Calculations on the reaction [C5H7O2]* + Hf(NMe2)4 → NMe2* + [C5H7O2]Hf(NMe2)3* (Hf(NMe2)4 = tetrakis(dimethylamido)hafnium) at a full inhibitor layer of acetylacetone (enol) (bound by Hacac → C5H7O2* + ½ H2; 3.3 per nm²) on bare molybdenum(110) (1.54 nm² supercell, gas pressure 10 Pa) with transition-state theory on optB88-vdW//r²SCAN+rVV10 (remark: not checked against measurements; a higher saddle may lie on the way; an unconfirmed saddle; with estimated vibrations) yield a log k (base 10, k in s⁻¹) for the surface reaction from the adsorbed state at 250 °C of -18.4.
With HSE06+rVV10 on r²SCAN+rVV10 geometries, we obtain for single Pb atom on free-standing ML 1H-WS₂ with one empty S column (remark: not checked against measurements) an energy barrier for passing through the monolayer from the landing site of 4.94 eV.
With DFT-r2SCAN, we obtain for N on O's site next to a vacancy of In in InGaZnO4 [P2/m] (Ga and Zn ordered in rows, charge +2, C1 symmetry, local vibrational mode: the highest of 3) a mode kinetic energy fraction on the defect N of 0.53, a fraction of the mode's kinetic energy on one O atom 1.27 Å from the defect N atom of 0.24 and a fraction of the mode's kinetic energy on one O atom 1.26 Å from the defect N atom of 0.23.
Calculations on gaseous AlCl3(py)⁻ (doublet, anion of: trichloro(pyridine)aluminium) with ωB97X-D3(BJ) yield a vibrational zero-point energy of 2.530 eV.
Calculations on the etch step *HfBr3 + HBr(g) → *HfBr3-Br + H (on 1 O) (HBr splitting its H-Br bond; once the site has reacted with 3 HBr) on bare amorphous HfO₂ surface (1.19 nm² supercell) with r²SCAN+rVV10 (remark: one patch of a glass that a learned potential made; the saddle covers only a later part of the step; the saddle may be that of another motion) yield a hafnium-bromine distance in the transition-state geometry, for the bond that forms of 3.99 Å, a bromine-hydrogen distance in the transition-state geometry, for the bond that breaks of 2.78 Å and a lower bound on the imaginary frequency of the transition state of 26 1/cm.
Calculations on a t-Hf₀.₅Zr₀.₅O₂ (001) slab in vacuum (P42/nmc, 6 cation layers) (indexing cell 3.6 × 3.6 × 5.2 Å, alternate-plane Hf/Zr order, substitution per face: 2 NH for O per 26 Å²) with r²SCAN+rVV10 (remark: the same calculation in HSE06 missed its lab check; it may have no barrier to the lower form; sensitive to the arrangement of H; only metastable; the k-mesh can miss a band edge) yield an IE from the bulk valence band edge (two-face mean) of 6.40 eV.
With optB88-vdW//r²SCAN+rVV10, we obtain for the reaction HfCp(NMe2)3 → C11H22HfN3* + H* (by C-H scission; HfCp(NMe2)3 = (cyclopentadienyl)tris(dimethylamido)hafnium) at a full inhibitor layer of methanethiol (bound by MeSH → CH3S* + ½ H2; 6.1 per nm²) on bare Cu(111) (1.48 nm² cell) (remark: not checked against measurements; the inhibitors move aside, over an unknown barrier) a saddle-point energy relative to the isolated reactants of 1.33 eV, a reaction barrier from the adsorbed state of 2.26 eV and a shift of the transition-state energy by the inhibitor, inhibited less uninhibited surface, each at its best site of 1.87 eV.
Calculations on the gas-phase reaction As(NMe2)2 → As(NMe2) + NMe2 with CCSD(T)//PBE0-D3(BJ) (remark: not checked against measurements; a ground state's spin is unsure) yield a BDE at 298 K of 233.2 kJ mol⁻¹.
Calculations on the reaction Si(CH3)3(N(C(CH3)(NCH3))(CH3))* → Si(CH3)2(N(C(CH3)(NCH3))(CH3))* + CH3* on Ru(0001) with RPBE//rev-vdW-DF2 (remark: not checked against measurements) yield a ΔE_rxn (species adsorbed separately) of -1.01 eV.
Calculations on the C–As complex (Cᵢ–As(Si)) in diamond cubic Si [Fd-3m] (charge 0, spin 1/2, about Cs symmetry, nucleus: Si with 1 C at 1.86 Å and 3 Si at 2.32 to 2.43 Å, 1.86 Å from the atom with the most spin) with PBEsol on HSE06 geometries (remark: sensitive to the k-mesh) yield a Voronoi spin population of the atom of 0.022 electrons.
Calculations on a vacancy on the Ge sublattice (V(Ge)) in rutile GeO₂ [P4₂/mnm] (charge 0, spin 1, about Cs symmetry, nucleus: O with 1 O at 1.23 Å and 2 Ge at 2.13 to 2.17 Å, 1.23 Å from the atom with the most spin) with DFT-HSE06 (remark: a lower, rearranged state exists; the state is in doubt; the ground state is unsure) yield a ¹⁷O A-tensor eigenvalue of smallest magnitude of 25.5 MHz, a principal component of A(¹⁷O) with the second-largest magnitude of -35.1 MHz, a principal component of A(¹⁷O) with the largest absolute value of -54.0 MHz and a core contribution to the ¹⁷O Fermi contact term of 36.1 MHz.
Calculations on the gas-phase dissociation HfBr(NMe2)3 → HfBr(NMe2)2 + NMe2 with ωB97M-V//ωB97X-D3(BJ) (remark: not checked against measurements) yield a BDE at 0 K of 4.25 eV.
Calculations on an N atom (in C4H12NSi; bonded to 2 C and Si; accepting an H bond from O) of the adsorbed product of the step O-H* + SiH2(NEt2)2 → O-SiH2(NEt2)* + HNEt2 on α-cristobalite SiO₂ (101) with silanol number αOH = 4.9 nm⁻² (single silanols) (adsorbate coverage of 0.61 per nm²) with PBEsol ΔSCF on r²SCAN+rVV10 geometries (remark: not checked against measurements; the product may have lower forms) yield a core-level N 1s binding-energy shift (relative to N bonded to 2 C and Si in gaseous SiH2(NEt2)2) of 0.88 eV.
With rev-vdW-DF2//r²SCAN+rVV10, we obtain for the reaction O-H* + BCl3 → O-BCl2* + HCl (first ligand exchange) on hydroxylated monoclinic ZrO₂(-111) surface with a bridging OH density of 4.5 nm⁻² (1.33 nm² supercell) (remark: r2SCAN+rVV10 missed its lab check on barriers) an energy barrier measured from the adsorbed state of 1.10 eV, an energy of the transition state above the separated reactants of -0.96 eV and an Ea,rev (from an intermediate) of 1.70 eV.
Calculations on gaseous MoCp2(NH2) (name: amidobis(cyclopentadienyl)molybdenum) with binary-encounter-Bethe (BEB) theory on Hartree-Fock orbitals with an ωB97M-V threshold (remark: not checked against measurements; Hartree-Fock's electronic state may differ from DFT's) yield a total cross section for ionization by electron impact at 50 eV of 28.9 Å², a total cross section for ionization by electron impact at 70 eV of 30.4 Å², a total cross section for ionization by electron impact at 100 eV of 29.4 Å², a total cross section for ionization by electron impact at 200 eV of 23.3 Å², a total cross section for ionization by electron impact at 500 eV of 13.6 Å² and a total cross section for ionization by electron impact at 1000 eV of 8.27 Å².
Calculations on an In atom (bonded to 5 O and 1 H; to 6 O without the defect; 2.17 Å from the defect) at interstitial H (charge -1; as H on metal; nearest metals Zn at 1.6 Å, In at 2.2 Å, Ga at 2.2 Å, Ga at 3.3 Å and Zn at 3.6 Å) in amorphous In-Ga-Zn oxide (In:Ga:Zn = 1:2:1) with LAK on r²SCAN geometries (remark: such values missed their lab check, which had only other elements; a learned potential made the glass; usually not the lowest form at this charge; includes a lasting rearrangement of the glass) yield an indium-115 quadrupolar coupling C_Q of 287 MHz.
Calculations on near-interfacial V_O defect with one S atom added, a-Al₂O₃ on a-In₃GaZn₂O₈ (0.4 Å from interface 1 on the amorphous Al₂O₃ side) with DFT-r2SCAN (remark: one site in one model; one charge is only metastable; the same calculation in HSE06 missed its lab check) yield an Et − Ev (+3/+2), a-In₃GaZn₂O₈ of 0.00 eV.
Calculations on the gas-phase electron–S(O)H₂ collision process yielding the S(O)H⁺ fragment ion, a neutral H atom and 2 free electrons with ωB97M-V//ωB97X-D3(BJ) (remark: not checked against measurements) yield a thermochemical reaction threshold ΔE(0 K) of 12.34 eV.
With transition-state theory on r²SCAN+rVV10, we obtain for the reaction N-HfCl(NH2)2* + NH3 → N-Hf(NH2)3* + HCl (co-reactant's ligand exchange; following N-H* + HfCl4 → N-HfCl3* + HCl and then N-HfCl3* + NH3 → N-HfCl2(NH2)* + HCl and then N-HfCl2(NH2)* + NH3 → N-HfCl(NH2)2* + HCl; the grafted Hf is bonded to one N and three NH2 of the surface) on β-Si₃N₄(0001) terminated with 6.0 NH₂ and 6.0 NH groups per nm² (1.50 nm² supercell) (remark: this method missed its lab check on barriers; the products lie above the transition state) a log10 k (s⁻¹) for barrier crossing from the adsorbed state, 300 °C of 4.3 and a log10 k (s⁻¹) for barrier crossing from the adsorbed state, 400 °C of 5.4.
With rev-vdW-DF2, we obtain for the decomposition of adsorbed Al(N(CH₃)₂)(Me-amd) to adsorbed Al(Me-amd) and adsorbed N(CH₃)₂ on the Al/Ir-terminated (110) surface of IrAl (Me-amd: N,N'-dimethylacetamidinate) (remark: this method puts whole depositions too far uphill) a ΔE_rxn (species adsorbed separately) of 0.37 eV.
Calculations on CsCl-type RuAl(110) with 8.0 C atoms per nm², deposited at random and annealed (mean of 2 samples, 101 Å² surface cell) with PBEsol + Boltzmann transport (remark: the same calculation in r2SCAN missed its lab check on pure metals) yield a diffuse scattering fraction 1 - p (0 for specular scattering) of 0.636, a resistivity size-effect coefficient per surface, Δρ × t, thick-film limit, average over current directions of 6.91 μΩ cm nm, a surface-scattering contribution to the resistivity–thickness product per surface, thick-film limit, current along [001] of 3.26 μΩ cm nm and a surface-scattering contribution to the resistivity–thickness product per surface, thick-film limit, current along [1-10] of 10.57 μΩ cm nm.
With r²SCAN+rVV10//rev-vdW-DF2, we obtain for Ir(C₂H₄)/Ir(111) (remark: the same calculation in rev-vdW-DF2 missed its lab check) a formation energy E_f with respect to solid iridium and gaseous CH₄ and H₂ of 2.20 eV.
Calculations on the gas-phase reaction SiPh(OMe)3 + HF → SiPhF(OMe)2 + MeOH with ωB97M-V//PBE0-D3(BJ) (remark: not checked against measurements; the barrier from the reactants' complex may be much higher) yield an enthalpy of activation at 298 K (one step, relative to separated reactants) of 45.3 kJ mol⁻¹, a single-step Gibbs energy of the transition state relative to separated reactants at 298 K and 1 bar of 95 kJ mol⁻¹, a single-step Gibbs energy of the transition state relative to separated reactants at 500 K and 1 bar of 128 kJ mol⁻¹ and a single-step Gibbs energy of the transition state relative to separated reactants at 700 K and 1 bar of 161 kJ mol⁻¹.
Calculations on CHCHCH on Co/Si-terminated CoSi₂(110) with rev-vdW-DF2 yield a shortest C–Si bond length between adsorbate and surface of 1.87 Å, a shortest C–Co bond length between adsorbate and surface of 2.08 Å, a longest C-H bond length in the adsorbate of 1.10 Å and an adsorbate C–C bond length of 1.42 Å.
Calculations on an O atom (bonded to 3 In and 1 Zn; 3.40 Å from the defect) at an O vacancy holding one H (charge +1; as H on metal; the missing O was bonded to 3 In; nearest metals In at 2.0 Å, In at 2.0 Å, In at 2.2 Å, Ga at 3.5 Å and Zn at 3.7 Å) in amorphous indium gallium zinc oxide with an atomic ratio of In:Ga:Zn = 3:1:2 with DFT-r2SCAN (remark: such values missed their lab check; a learned potential made the glass) yield a C_Q (e²qQ/h) of ¹⁷O of 1.21 MHz and a η (EFG) of 0.89.
Calculations on a pair of neutral Ge and Ba atoms in vacuum (lowest state identified, atoms colliding head-on, vs. initial relative kinetic energy) with scalar-relativistic MP2 (remark: not checked against measurements) yield a minimum internuclear distance at a collision energy of 1 eV of 2.163 Å, a minimum internuclear distance at a collision energy of 3 eV of 2.004 Å, a minimum internuclear distance at a collision energy of 10 eV of 1.758 Å, a minimum internuclear distance at a collision energy of 30 eV of 1.492 Å, a minimum internuclear distance at a collision energy of 100 eV of 1.181 Å and a minimum internuclear distance at a collision energy of 300 eV of 0.913 Å.
Calculations on the gas-phase dissociative ionization e⁻ + GeH2(py) → GeH2 + pyridine⁺ + 2 e⁻ (py: pyridine) with CCSD(T)//ωB97X-D3(BJ) (remark: not checked against measurements) yield a thermochemical reaction threshold ΔE(0 K) of 10.25 eV.
Calculations on the elementary step C2* → 2C* on silicon-terminated Mo₃Si(110) with optB88-vdW//rev-vdW-DF2 (remark: the same calculation in rev-vdW-DF2 missed its lab check) yield a forward activation barrier from the adsorbed reactant of 1.79 eV.
Calculations on Gd on Si's site in 4H-SiC [P63mc] (4H polytype, quasi-cubic (k) Si site, charge -1, no free-carrier scattering, 1e20 defects/cm³, averaged over directions) with r²SCAN + T-matrix and Boltzmann transport (remark: this method missed its lab check on dopants that give free carriers; the defect's scattering is probably a little low) yield a LTC at 300 K with the defect modelled solely by changes in interatomic force constants of 193 W m⁻¹ K⁻¹.
With RPBE, we obtain for the Σ = 5 (210) symmetric tilt boundary about [001] in fcc aluminum decorated with substitutional mercury (1 Hg/(0.18 nm² GB), tension ⊥ GB, T = 0 K, fixed lateral cell, 32-site bicrystal, min. width 4.0 Å, GB–GB distance 15 Å, ε vs. clean bicrystal length, tension > 0) (remark: not fully relaxed) an axial stress at an applied strain of 13.5% of 3.4 GPa and an axial stress at an applied strain of 15% of 3.4 GPa.
With PBEsol on rescaled RPBE geometries, we obtain for B trapped at a vacancy in Co [P63/mmc] (ferromagnetic, B next to 12 Co) (remark: not checked against measurements) a binding energy Eb between the vacancy and the B interstitial (zero-point vibrations omitted, positive if binding is favourable) of 2.05 eV and a ZPE-corrected binding energy Eb between interstitial B and the vacancy (RPBE ZPE, positive when binding is favourable) of 2.15 eV.
Calculations on substitutional B on the Ga site (B(Ga)) in beta-Ga₂O₃ (neutral, B off-center at the tetrahedral Ga site, defect concentration 1 × 10²⁰ cm⁻³) with HSE06 (partly with r²SCAN force constants) + T-matrix and Boltzmann transport (remark: the same calculation in r2SCAN missed its lab check) yield an average defect scattering rate of 1.5 THz phonons from mass contrast alone of 0.26 ns⁻¹, an average defect scattering rate of 2 THz phonons from mass contrast alone of 0.90 ns⁻¹, an average defect scattering rate of 3 THz phonons from mass contrast alone of 3.6 ns⁻¹, an average defect scattering rate of 4 THz phonons from mass contrast alone of 14 ns⁻¹ and an average defect scattering rate of 6 THz phonons from mass contrast alone of 49 ns⁻¹.